First-principles data

ScTi$_2$CN$_2$ [Immm]
functional: r²SCAN
bulk modulus K: 255 GPa

TiMnCo4Ge2 [I41/amd]
functional: r²SCAN
bulk modulus K: 203 GPa

layered lithium chromium oxide [R$\bar{3}$m]
functional: r²SCAN+U
bulk modulus K: 138 GPa
observed: bulk modulus = 161 GPa

CuVO2 [C2/m]
functional: r²SCAN+U
bulk modulus K: 157 GPa